Computed values

r2SCAN predicts that Be₂Co₃Ti (space group P-3m1) has an enthalpy of formation of -0.25 eV atom⁻¹.
r2SCAN predicts that Ag₃Ti₄Zr₂ (space group I4/mmm) has an enthalpy of formation of -0.05 eV atom⁻¹.